Computed values

According to r2SCAN molecular dynamics, the recoil ejection of Si(OH)2 from the surface of amorphous SiO2 with 2.1 OSiMe3 and 2.1 OH per nm² (kick along the outward normal to the group Si(OH)2 as a whole, which has 2 Si-O bonds to the surface and whose Si lies 4.83 Å below the highest atom, 1.45 nm² cell at 0 K, one trajectory after a recoil of 17.43 eV) (remark: may be off, as the trajectory didn't conserve energy well; a learned potential made the glass) has an increase in potential energy at t = 86.69 fs of 11.24 eV, an increase in potential energy at t = 110.51 fs of 11.88 eV, an increase in potential energy at t = 138.64 fs of 12.51 eV, an increase in potential energy at t = 182.37 fs of 12.84 eV, an increase in potential energy at t = 226.12 fs of 12.89 eV and an increase in potential energy at t = 284.26 fs of 12.51 eV.

According to r2SCAN molecular dynamics, one impact of a neutral 75 eV Ar atom on initially clean buckled-dimer Si(100)-p(2×2) with 13.5 F atoms added per nm² (polar angle 0°, aim offset 0.1 Å from the middle of the largest open gap between the top atoms, incoming line 1.44 Å from F (0.5 Å below top) and 0.89 Å from Si (3.5 Å below top), 0 K substrate, depths below the host's highest atom, negative above it) (remark: one trajectory, not a mean) has an increase in potential energy at t = 0.7 fs of -0.02 eV, an increase in potential energy at t = 4.1 fs of 0.00 eV, an increase in potential energy at t = 7.5 fs of 0.24 eV, an increase in potential energy at t = 10.9 fs of 1.32 eV, an increase in potential energy at t = 14.4 fs of 4.56 eV and an increase in potential energy at t = 17.9 fs of 6.64 eV.